## LiBGeO₄ (100) surface in No. 82, 11.4-Å-thick slab
DFT (LDA) results
remark: doubtful: it includes the strain energy of another functional's geometry
surface energy γ: 1.5 J m⁻²